[DFT-PBEsol] Ba2SrCaTe4 (Cmmm): volume = 38.2 Å³/atom
[HISS] Ni2InAuSn2 (P-4m2), on the lattice of Cu2InAuSn2: density of states within about 0.2 eV of the Fermi level = 0.398 states/eV per atom
[PET-OMAD-S (machine-learned potential)] Cs2CaS2 (Ibam): bulk modulus = 20 GPa
[DFT-PBEsol] Mg2YRu2 (I4/mmm): elastic constant C13 = 74.10 GPa, elastic constant C33 = 129.5 GPa, elastic constant C44 = 21.02 GPa, largest spin moment on one atom = 0.377 μB, Poisson's ratio (Hill average) = 0.428
[MACE-MPA-0 (machine-learned potential)] ScTaP (P4/nmm): shear modulus (Hill average) = 43.22 GPa, Young's modulus (Hill average) = 117.8 GPa, elastic constant C11 = 191.5 GPa, elastic constant C12 = 181.5 GPa, elastic constant C13 = 79.04 GPa, elastic constant C33 = 234.4 GPa
[TASK] Mg2HgZn3Se6 (P3m1): theoretical smallest direct gap = 1.716 eV
[DFT-PBEsol] CaCd2ZnTe4 (R3m): hole mass (harmonic mean over directions) = 0.355 m_e
[HSE06+D3(BJ)] W2Ti2S7Se (P3m1), (0001) biaxial strain, ε∥ = +3%, ε⊥ = 0: theoretical band gap = 0.00 eV